| Compound | Space group | Case | Method | Remark | Result |
|---|---|---|---|---|---|
| the gas-phase dissociative ionization e⁻ + In(NH2)3 → In(NH2)2⁺ + NH2 + 2 e⁻ | - | - | ωB97M-V//ωB97X-D3(BJ) | not checked against measurements | thermochemical reaction threshold ΔE(0 K) 9.71 eV |
| hydroxylated (-111) surface of monoclinic ZrO2, with 4.5 bridging OH groups per nm² | - | reaction O-[C5H13O2Si]* + Hf(NMe2)4 → O-Hf(NMe2)3* + [C5H13O2Si]NMe2* (Hf(NMe2)4 = tetrakis(dimethylamido)hafnium) at a full inhibitor layer of trimethoxy(propyl)silane (bound by Si(nPr)(OMe)3 + H* → SiC5H13O2* + CH4O; 2.3 per nm²), less one molecule per cell,, cell footprint 1.33 nm², gas pressure set to 10 Pa | transition-state theory on optB88-vdW//r²SCAN+rVV10 | not checked against measurements; from a constrained structure, not a true saddle; the product can fall back, so it assumes a further step that takes 1 s; the true top may be higher; with estimated vibrations | base-10 logarithm of the per-site net rate in s⁻¹ at 150 °C, assuming no competing reactions -22.9; base-10 logarithm of the per-site net rate in s⁻¹ at 250 °C, assuming no competing reactions -19.4; base-10 logarithm of the per-site net rate in s⁻¹ at 350 °C, assuming no competing reactions -19.7 |
| ionizing electron–AgCl(NH3) collision in the gas phase that yields the AgCl cation, a neutral NH3 fragment and 2 free electrons | - | - | B2GP-PLYP-D3(BJ)//ωB97X-D3(BJ) | not checked against measurements | thermochemical reaction threshold ΔE(0 K) 11.16 eV |
| Ir | Fm-3m | Ti-C pair (Ti on Ir's site and interstitial C), 108-site supercell, 2.14 Å apart, sharing 4 host neighbours, C beside 5 Ir | RPBE on rescaled r²SCAN geometries | not checked against measurements; the interaction reaches far, so further shells and periodic images may matter | binding energy E_b (positive values indicate an attractive interaction) 0.275 eV |
| amorphous HfO2 surface with an OH density of 6.7 nm⁻² | - | reaction HfCpCl3 → Hf(C5H5)Cl2* + Cl* (HfCpCl3 = trichloro(cyclopentadienyl)hafnium), cell footprint 1.19 nm², gas pressure set to 10 Pa | transition-state theory on r²SCAN+rVV10 | this method missed its lab check on sticking probabilities; one patch of a glass that a learned potential made; the product can fall back, so it assumes a further step that takes 1 s | base-10 logarithm of the per-site net rate in s⁻¹ at 150 °C, assuming no competing reactions -3.4; base-10 logarithm of the per-site net rate in s⁻¹ at 250 °C, assuming no competing reactions -2.8; base-10 logarithm of the per-site net rate in s⁻¹ at 350 °C, assuming no competing reactions -2.4; base-10 logarithm of the per-site net rate in s⁻¹ at 450 °C, assuming no competing reactions -2.2 |
| Al atom inserted into amorphous GeO2 | - | in charge state +2, E_F = (E_VBM + E_CBM)/2, averaged over the most favourable site per cell | DD-PBE0 on r²SCAN geometries | not checked against measurements; a learned potential made the glass | solution energy with a gas-phase Al atom as reference -6.78 eV |
| interstitial O2 molecule in amorphous In-Ga-Zn oxide (In:Ga:Zn = 2:3:1) | - | averaged over sites adjacent to voids, E_F at the CBM, relative to O2 gas | r²SCAN | a learned potential made the glass; not checked against measurements, and a related check on crystals missed; without dispersion | E_form, charge state 0 0.60 eV; E_form, charge state -1 0.25 eV; E_form, charge state -2 -0.27 eV |
| alpha-quartz GeO2 | - | Ru atom occupying a Ge lattice site (RuGe) | HSE06 | less sure for a partly filled d or f shell; the host's gap may be too narrow | double donor level (+/2+) above E_v 1.50 eV; double donor level (+/2+) below E_c 4.35 eV; donor level (0/+) above E_v 2.79 eV; donor level (0/+) below E_c 3.06 eV; acceptor level (−/0) above E_v 4.84 eV; acceptor level (−/0) below E_c 1.02 eV |
| amorphous Al2O3 with 7.2 OH per nm² | - | inhibitor layer of phenol (bound by phenol + OH* → C6H5O* + H2O), 1.11 nm² cell, 0.9 molecules per nm² | r²SCAN+rVV10 | one patch of a glass that a learned potential made; the slab has a lower form | E_HOMO − E_vac of the slab -5.61 eV; E_CBM − E_vac of the slab -2.36 eV |
| O vacancy with added F near the amorphous HfO2/amorphous InGaZnO4 interface | - | 1.0 Å deep in a-InGaZnO4, measured from interface 1 | HSE06 | one site in one model; shallow levels aren't counted; includes a wider rearrangement of the stack | stable charge state q for any E_F in the a-InGaZnO4 gap 1 e |
| ferroelectric LiNbO3 | R3c | S on O's site | r²SCAN | this charge state isn't settled | r_min(S–Li), charge state q = -1 2.20 Å; off-center displacement of S (charge state -1) 0.36 Å |
| bare molybdenum(110) | - | reaction RuCp2 → C10H9Ru* + H* (by C-H scission; RuCp2 = bis(cyclopentadienyl)ruthenium), surface cell area 1.12 nm² | r²SCAN+rVV10 | crowded by its periodic images | d_TS(C–H) of the bond cleaved in the reaction 1.46 Å; lower bound on the imaginary frequency along the reaction coordinate at the transition state 811 cm-1; ZPE correction to E_TS (reference: separated reactants) -0.32 eV |
| Ga-Zn-O in the amorphous phase (Ga:Zn at. ratio 5:1) | - | Ga atom (bonded to 5 O; 3.99 Å from the defect) at an O vacancy holding one H (charge +1; as H on metal; the missing O was bonded to 3 Ga; nearest metals Ga at 1.8 Å, Ga at 2.0 Å, Ga at 2.0 Å, Zn at 3.2 Å and Ga at 3.4 Å) | r²SCAN | not checked against measurements; a learned potential made the glass; includes a lasting rearrangement of the glass; without the cell's charged background, about 0.2 eV higher per unit of positive charge; with the core hole its sign may differ | Ga 1s binding energy shift without final-state effects, relative to the Ga average in the defect-free film -0.25 eV; initial-state gallium 1s core-electron binding energy minus that of the same atom without the defect -0.10 eV |
| 4H-SiC | - | Pt atom occupying a C lattice site (PtC), 1×10²⁰ cm⁻³ neutral defects on carbon k sites in 4H, relaxation time approximation at 300 K | r²SCAN + T-matrix and Boltzmann transport | this method missed its lab check | phonon frequency at 50% cumulative lattice thermal conductivity 5.3 THz; phonon mean free path ℓ at which the normalised accumulated κ is 50% 93 nm |
| gaseous InHMeCl | - | name: chlorohydrido(methyl)indium | binary-encounter-Bethe (BEB) theory on Hartree-Fock orbitals with an ωB97M-V threshold | not checked against measurements | ionization rate constant K_iz for Maxwellian electrons at T_e = 2 eV 2.4e-16 m³/s; ionization rate constant K_iz for Maxwellian electrons at T_e = 3 eV 2.1e-15 m³/s; ionization rate constant K_iz for Maxwellian electrons at T_e = 5 eV 1.4e-14 m³/s; ionization rate constant K_iz for Maxwellian electrons at T_e = 10 eV 7.4e-14 m³/s |
| O vacancy with 2 Al occupying the place of 2 neighboring Hf in the interfacial region of amorphous HfO2 on amorphous InGa3Zn2O8 | - | 0.2 Å deep in a-HfO2, measured from interface 1 | HISS | one site in one model; shallow levels aren't counted; a nearby site is lower; a lower state of another sort isn't counted | stable charge state q for any E_F in the a-InGa3Zn2O8 gap 0.00 e |